{"compound": "monoclinic hafnium oxide", "system": "Irᵢ defect, charge 0, spin 1/2, about C1 symmetry, nucleus: O with 3 Hf at 2.13 to 2.22 Å and 1 Ir at 2.15 Å, 2.15 Å from the atom with the most spin", "method": "HSE06", "remark": "this charge is never the stable one", "¹⁷O A-tensor eigenvalue of smallest magnitude [MHz]": -24.4, "¹⁷O principal hyperfine coupling constant (middle by magnitude) [MHz]": -24.9, "largest-magnitude principal value of the ¹⁷O hyperfine tensor [MHz]": -89.9, "A_iso^core(¹⁷O) [MHz]": 18.1}
{"compound": "zincblende indium arsenide", "system": "H_As defect, +2 charge state, H relaxes to an interstitial-like position next to the vacated site", "method": "HSE06 (partly with r2SCAN force constants) + T-matrix", "remark": "not checked against measurements; the defect's scattering is probably a little low; a charged defect's resonance can depend on the cell's size", "lowest phonon scattering resonance frequency (sharp or broad) from phase-shift analysis [THz]": 1.1}
{"compound": "dissociation of adsorbed CH₃CH(CH₃)OH into adsorbed CH₃C(CH₃)OH and H on I-precovered Mo(110) (5.3 I atoms per nm²)", "system": "supercell area of 1.12 nm²", "method": "harmonic transition-state theory on rev-vdW-DF2", "remark": "this method missed its lab check on clean surfaces' barriers; the layer rearranges into a higher form than its reference, and a lower one may exist; may be too fast, as any rise to the separated fragments isn't counted", "log10(kf/s⁻¹) at 200 °C": -3.7, "log10(kf/s⁻¹) at 300 °C": -0.9, "log10(kf/s⁻¹) at 400 °C": 1.1, "base-10 logarithm of the reaction probability per incident gas molecule at 300 °C, if not blocked by the layer": -12.1}
{"compound": "BAs (F-43m) with 6.25% of the B atoms replaced by Mg (2.3×10²¹ cm⁻³)", "system": "periodically repeated neutral dopants, lattice constants fixed at the undoped r2SCAN values, no SOC", "method": "r2SCAN", "remark": "not checked against measurements", "EF depth below EV (undoped host in the RBA, same hole density p) [eV]": 0.596, "DOS(EF) of the pristine host under equivalent rigid-band hole doping [per eV per cm³]": 6.4e+21}